Computed values

glassy InGaZnO₄, Zn atom (bonded to 3 O; to 4 O without the defect; 2.58 Å from the defect) at an O vacancy holding one H (charge +1; as H on metal; the missing O was bonded to 2 In, 1 Ga and 1 Zn; nearest metals Ga at 1.7 Å, In at 2.4 Å, Zn at 2.6 Å, In at 2.8 Å and Zn at 3.2 Å) by LAK on r²SCAN geometries (remark: such values missed their lab check; a learned potential made the glass) → ⁶⁷Zn quadrupole coupling constant (C_Q) 50.2 MHz
Al-terminated RuAl(100) with an adlayer of CO, slab cell with a surface area of 1.07 nm² by r²SCAN+rVV10//rev-vdW-DF2 (remark: not checked against measurements; lies above a mixture of thinner and denser layers in rev-vdW-DF2) → average adsorption energy per adsorbate at a coverage of 1.9 nm⁻² (negative if bound) -0.70 eV
bare TiN(100), reaction RuCp2 → C10H9Ru* + H* (by C-H scission, on the surface's metal atoms; RuCp2 = bis(cyclopentadienyl)ruthenium) at a full inhibitor layer of 3-hexyne (bound by hexyne → C6H9* + ½ H2; 2.8 per nm²), less one molecule per cell,, 1.78 nm² cell, gas at 10 Pa by transition-state theory on optB88-vdW//r²SCAN+rVV10 (remark: not checked against measurements; with estimated vibrations) → Arrhenius activation energy Ea with the adsorbed state as initial state, T = 250 °C 1.57 eV, log10[k(250 °C)/s⁻¹] for the adsorbed precursor state reacting -2.3, log10 of the backward rate constant (s⁻¹) at 250 °C 5.9, log10 of the reaction probability per surface collision at 250 °C -9.7
chlorine-terminated Si(111) surface, reaction SiCl2(g) + Cl* → SiCl3* (insertion in a surface bond) at a surface Si atom, in-plane supercell area 1.15 nm² by r²SCAN+rVV10 → d(Si–Si) at the TS (bond formed) 2.78 angstrom, transition-state interatomic distance of the Si–Cl bond made in the reaction 2.30 angstrom, d(Si–Cl) at the TS (bond cleaved) 2.27 angstrom, lower-bound estimate of the transition structure's imaginary frequency 128 cm^-1
bare Ir(111) slab, surface Ir atom (bonded to 9 Ir, and to Pt of the adsorbate; level with the adsorbate-free surface's top heavy atom; one of 3 alike) beside the adsorbed product of the step Pt(MeCp)Me3 → Pt(MeCp)Me2* + Me*, θ = 0.98 nm⁻² by r²SCAN ΔSCF on r²SCAN+rVV10 geometries (remark: its lab check passed, but had no case like this; the product may have lower forms) → binding energy Eb of the iridium 4f7/2 level with respect to the Fermi energy after calibration to one experimental line 60.35 eV, EB(Ir 4f7/2) − EB(substrate Ir 4f7/2) -0.46 eV, initial-state contribution to the Ir 4f7/2 core-level shift relative to the substrate peak -0.50 eV, final-state component of the Ir 4f7/2 CLS (referenced to the substrate line) 0.04 eV
HfCp(NMe2)3 adsorbed on amorphous SiO2 with 4.1 Si-CH3 per nm², non-dissociative adsorption, θ = 0.69 nm⁻² by r²SCAN+rVV10 (remark: one small patch, and a learned potential made the glass) → q_ads (Bader, net) 0.02 e, vacuum level shift upon adsorption 0.10 eV
tungsten in Im-3m, cubic, titanium on a tungsten site at a coherent twin boundary (CTB) on (112) by r2SCAN (remark: not checked against measurements) → ΔE_seg (site adjacent to the fault plane, nearest position, negative = segregation favored) 0.097 eV
gas-phase dissociative ionization e⁻ + TeH(SMe) → Te(SMe)⁺ + H + 2 e⁻ by CCSD(T)//ωB97X-D3(BJ) (remark: not checked against measurements; a ground state's spin is unsure) → thermodynamic threshold energy at 0 K 10.74 eV
O vacancy in a stack of amorphous SiO₂ sandwiched between Ru(0001) electrodes, with an excess of 1.1 O per nm², 2-fold Si-coordinated site in a-SiO₂, 6.0 Å from the electrode's outermost plane at interface 1, 10.5×10¹³ cm⁻² by HSE06 (remark: one site in one model; run without spin) → q at EF of the electrode 0.00 e, ΔN_Bader of the electrode due to the defect (positive for electrons gained) 0.00, minimum Si-Si distance across the vacant site 2.37 angstrom
bond scission of adsorbed MoOCl that gives MoCl* and O* on molybdenum (321) by harmonic transition-state theory on r²SCAN+rVV10//rev-vdW-DF2 (remark: the same calculation in rev-vdW-DF2 missed its lab check on barriers) → 200 °C forward rate constant, log10(k/s⁻¹) 7.1, 300 °C forward rate constant, log10(k/s⁻¹) 8.2, 400 °C forward rate constant, log10(k/s⁻¹) 8.9, log10(k_rev/s⁻¹) at 300 °C, per site at unit coverages 6.0
Cl loss from ZrCl₃(OAc)⁺ to give ZrCl₂(OAc)⁺ in the gas phase by ωB97M-V//ωB97X-D3(BJ) (remark: not checked against measurements) → dissociation energy at 0 K 1.12 eV
silicon nitride, struck N lattice atom, β-Si3N4 structure, on a threefold axis, bonded to 3 Si, 182-atom cell at 0 K, kicked along [-0.81 1 -0.19 -0.42], 18° from pointing at a bonded neighbour, on a line that passes 0.6 Å from the Si atom 1.6 Å ahead, one trajectory after a recoil of 32.6 eV by r²SCAN molecular dynamics → primary knock-on atom (PKA) kinetic energy Ek at a simulation time of 2.66 fs 23.09 eV, primary knock-on atom (PKA) kinetic energy Ek at a simulation time of 3.75 fs 13.26 eV, primary knock-on atom (PKA) kinetic energy Ek at a simulation time of 5.68 fs 7.50 eV, primary knock-on atom (PKA) kinetic energy Ek at a simulation time of 8.24 fs 10.68 eV, primary knock-on atom (PKA) kinetic energy Ek at a simulation time of 11.95 fs 6.49 eV, primary knock-on atom (PKA) kinetic energy Ek at a simulation time of 17.44 fs 3.77 eV
Si₄O₅N₂-covered Si(001), Si atom (bonded to 3 O at 1.64 to 1.68 Å and 1 Si at 2.56 Å; 1.3 Å from the defect's centre; 3.8 Å into the amorphous Si4O5N2 from the interface) at an O vacancy (charge 0; 2.7 Å into the amorphous Si4O5N2 from the interface) in a stack by PBEsol ΔSCF on HSE06 geometries (remark: atoms' shifts narrowly missed their lab check; one small model of the interface; the frozen core made Si's shifts 12% too large in test molecules; includes this model's interface dipole) → silicon 2p core-electron binding energy relative to its average inside the Si with the defect absent 3.11 eV, Si 2p core-level shift in the initial-state approximation, relative to the average for atoms inside the silicon in the absence of the defect 1.72 eV, screening contribution to the Si 2p binding-energy shift with respect to the average inside the silicon without the defect 1.39 eV
free-standing (001) slab of monoclinic (P21/c) HfO₂ with 6 cation layers, under +3% biaxial strain, clean surfaces by one-shot HSE06 on r²SCAN+rVV10 orbitals and geometries (remark: not checked against measurements; the k-mesh can miss a band edge) → VBM depth below the mean vacuum level of the two faces 7.96 eV, depth of the conduction band minimum below the vacuum level, averaged over both faces 2.37 eV, theoretical E_gap (counting any surface states) 5.59 eV
Si-site C complexed with H in the vicinity of the interface between SiO₂ and basal-plane 4H-SiC, 3.2 Å deep in 4H-SiC, interface 1, Si-face (0001) 4H-SiC/SiO₂ by TASK (remark: one site in one model; shallow levels aren't counted; the passivant doesn't stay bonded at the defect) → stable charge state at the VBM of 4H-SiC 1 e, lowest-formation-energy charge state at the 4H-SiC conduction band minimum -1 e
loss of one H atom from adsorbed CH₃CH(CH₃)N to the Al/Ni-terminated NiAl(110) surface, leaving CH₃C(CH₃)N* and H* by rev-vdW-DF2 (remark: not checked against measurements) → reaction energy with each species adsorbed separately 0.27 eV
Mo(NH₃)Cl* → MoCl* + NH₃* on the Mo/N-terminated β-Mo₂N(001) surface by harmonic transition-state theory on optB88-vdW//rev-vdW-DF2 (remark: the same calculation in rev-vdW-DF2 missed its lab check on barriers) → 200 °C forward rate constant, log10(k/s⁻¹) 4.0, 300 °C forward rate constant, log10(k/s⁻¹) 5.6, 400 °C forward rate constant, log10(k/s⁻¹) 6.6
aqueous scission of the silicon–nitrogen bond in Si(OH)₃-N(CH₃)₂ (a molecular model for SiCN) by HF in the presence of H₃O⁺, extra explicit H2O: 3, etchant: 1 mol/L, preassociated, mechanism: associative by PBE0-D3(BJ)/SMD//B3LYP-D4 (remark: this method missed its lab check; the change with temperature is unreliable; ωB97M-V's Si-N barriers are far below those from measured etch rates) → common logarithm of the transition-state theory (TST) rate per bond per second with 1 molar pre-associated etchant at 80 °C 8.1
WSe₂ (bottom)/WSSe (top) bilayer with stacking sequence AbA BcB and S-W-Se planes in ascending order, site order bottom to top, uppercase = anion, coherently strained layers by HSE06 on r²SCAN+rVV10 geometries (remark: not checked against measurements) → theoretical E_gap 1.35 eV
formation of the WF₄⁺/O⁻ ion pair in electron collisions with free WOF₄ molecules by ωB97M-V//ωB97X-D3(BJ) (remark: not checked against measurements; unsure, as CCSD(T) disagrees) → thermodynamic threshold energy at 0 K 14.47 eV
vanadium nitride in P-6m2, hexagonal, point defect Al_V by r2SCAN (remark: a structure wasn't relaxed in its final electronic state) → Al Bader charge 2.47 e, magnetic moment on the Al atom 0.0 μB, Ω_rel 0.9 Å3, d_min(Al-N) 2.06 angstrom, d_min(Al-V) 2.64 angstrom
elementary step HCHO* + * → CH₂* + O* on Al₃Ta(110) with Al termination by rev-vdW-DF2 (remark: not checked against measurements) → reaction energy with each species adsorbed separately -1.42 eV
a-In–Ga–Zn–O with cation ratio In:Ga:Zn = 2:2:1, O atom (bonded to 3 In and 1 Ga; to 3 In without the defect; 3.67 Å from the defect) at interstitial H (charge -1; as a hydroxyl; nearest metals Ga at 2.4 Å, In at 2.4 Å, Zn at 2.5 Å, Zn at 2.7 Å and In at 3.1 Å) by LAK on r²SCAN geometries (remark: such values missed their lab check; a learned potential made the glass; metals trap two of the electrons, and in HSE06 such forms are almost never as stable as charge +1; includes a lasting rearrangement of the glass) → electric quadrupole coupling constant C_Q of the O-17 nucleus -2.56 MHz
In(OH)⁻ formation by electron attachment to gas-phase InH(OH) with loss of a neutral hydrogen atom by CCSD(T)//ωB97X-D3(BJ) (remark: not checked against measurements) → thermodynamic threshold energy at 0 K 0.74 eV